gaseous WCp(CO)2, name: dicarbonyl(cyclopentadienyl)tungsten by G0W0@ωB97X-D3(BJ)//ωB97X-D3(BJ) (remark: not checked against measurements; a ground state's spin is unsure) => ionisation energy of occupied level 25, counted from the highest, degenerate levels grouped 23.2 eV, ionisation energy of occupied level 26, counted from the highest, degenerate levels grouped 27.7 eV, ionisation energy of occupied level 27, counted from the highest, degenerate levels grouped 33.5 eV
gaseous Ru(EtCp)Me(CO)2, name: dicarbonyl(ethylcyclopentadienyl)(methyl)ruthenium by G0W0@ωB97X-D3(BJ)//ωB97X-D3(BJ) (remark: not checked against measurements) => ionisation energy of occupied level 25, counted from the highest, degenerate levels grouped 25.0 eV, ionisation energy of occupied level 26, counted from the highest, degenerate levels grouped 27.4 eV, ionisation energy of occupied level 27, counted from the highest, degenerate levels grouped 34.0 eV